Simulation summary

Q: What does vdW-DF3-opt1 give for half-Heusler MgPtSb in F-43m?
A: The electronic DOS in a window of about ±0.4 eV centered on the Fermi energy is 0.425 states/eV per atom.

Q: What does HSE06 give for ZrNb5N6 in P-6m2?
A: The electronic DOS in a window of about ±0.4 eV centered on the Fermi energy is 0.174 states/eV per atom.